## cubic TiN (Fm-3m, cubic), sulfur trapped by the nitrogen vacancy, S coordination: 6 Ti, incl. E_f(V_N) vs. elemental N, S source: S2 gas
RPBE on rescaled r2SCAN geometries results
remark: not checked against measurements
solution energy (without zero-point energy): 2.31 eV
solution energy (with zero-point energy from r2SCAN): 2.37 eV

## orthorhombic TiSi2 (Fddd, orthorhombic), bromine trapped by the titanium vacancy, Br coordination: 4 Ti + 10 Si, one Si shifted from Si site to Ti site, includes vacancy creation, Br source: HBr (H2 evolved), reference for removed Ti: pure element
r2SCAN+rVV10 on rescaled r2SCAN geometries results
remark: not checked against measurements
solution energy (without zero-point energy): 5.97 eV
solution energy (with zero-point energy from r2SCAN): 5.98 eV

## W2N (I41/amd), Cu on N's site
DFT-r2SCAN results
remark: not checked against measurements; the host's order may not be its lowest; the ideal crystal is unstable in this method
solution energy (against bulk Cu and N2): 4.96 eV

## excess Sn atom in non-crystalline WN, geometry-optimized from the largest cavities, site average
RPBE on r2SCAN geometries results
remark: not checked against measurements; a learned potential made the glass; the glass settled further at some sites
solution energy (against bulk Sn): 2.12 eV

## tetragonal TiAl (P4/mmm, tetragonal), oxygen trapped by the titanium vacancy, 2 Al and 3 Ti around O, counting Ti vacancy formation relative to pure Ti, O supplied by H2O with loss of H2
DFT-r2SCAN results
remark: not checked against measurements; run without spin, though r2SCAN would give the crystal moments
solution energy (without zero-point energy): 0.40 eV
solution energy (with zero-point energy): 0.17 eV

## tetragonal CuAl2 (I4/mcm, tetragonal), Cl in an interstitial position, most stable position, Cl coordination: 4 Al, Cl source: Cl2(g)
RPBE on rescaled r2SCAN geometries results
remark: not checked against measurements
solution energy (without zero-point energy): 1.34 eV
solution energy (with zero-point energy from r2SCAN): 1.36 eV

## an extra Mo atom in borosilicate glass with four B to 15 Si, charge +3, Fermi level at mid-gap, mean over cells' lowest sites
HSE06 on r2SCAN geometries results
remark: not checked against measurements; the glass is a bond-switching model
solution energy (against a free Mo atom): 2.70 eV

## cubic TaC (Fm-3m, cubic), Ge replacing C, rich conditions defined by equilibrium with the elemental solids or by vacancy formation energies falling to zero, other intermetallic or compound phases disregarded
optB86b-vdW on r2SCAN geometries results
remark: not checked against measurements
solution energy (Ta-rich, Ge from bulk Ge): 3.79 eV
solution energy (C-rich, Ge from bulk Ge): 4.38 eV

## hydrogenated amorphous silicon carbide (a-SiC:H, 42 at.% H, Si40C44H60 cell), one NO molecule, guest in the most stable position of one cell, its centre 2.46 Å from the nearest atom of the empty glass, nearest guest–host pair O–H at 2.46 Å
rev-vdW-DF2 on r2SCAN+rVV10 geometries results
remark: not checked against measurements; the glass is a bond-switching model; the search can miss sites where the gas takes an electron or reacts
solution energy (from the free gas, negative if bound): -0.28 eV

## an extra Cu atom in hydrogenated amorphous silicon carbonitride (SiCN:H) with 39% H, charge +2, Fermi level at mid-gap, mean over cells' lowest sites
r2SCAN+rVV10 on r2SCAN geometries results
remark: not checked against measurements; the glass is a bond-switching model; an electronic state is unsure; the glass settled further in some cells
solution energy (against bulk Cu): 4.50 eV
solution energy (against a free Cu atom): 0.37 eV

## amorphous organosilicate dielectric (SiCOH) with a CH2 bridge fraction of 0.25 (model composition Si32C16O48H32), one Ne atom, guest in the most stable position of one cell, its centre 2.56 Å from the nearest atom of the empty glass, nearest guest–host pair Ne–H at 2.60 Å
PBE0-D3(BJ) on r2SCAN+rVV10 geometries results
remark: not checked against measurements; the glass is a bond-switching model
solution energy (from the free gas, negative if bound): -0.07 eV

## hexagonal Ti2AlN (P6_3/mmc, hexagonal), Ru replacing Al
DFT-r2SCAN results
remark: not checked against measurements
solution energy (against bulk Ru and bulk Al): 0.53 eV